DFT results

LiCl [P6$_3$/mmc] by HSE06 → lattice constant a 3.574 Å, lattice constant c 6.028 Å, density 2.111 g/cm³, mean distance to the nearest neighbour 2.555 Å, shortest distance between two atoms 2.555 Å [measured: LiCl (rock salt, Fm-3m): density 2.068 g/cm³ (295 K, X-ray density)]
CaPb$_4$S$_5$ [Immm], (001)-oriented surface, 10.4 Å thick layer by LAK → calculated band gap 1.00 eV